Simulation summary

At the r²SCAN level, P substituting for Se (site 2 of 5) in Zn7Se5Te2 (R3m) (1 in 15) shows a substitution energy of 1.74 eV.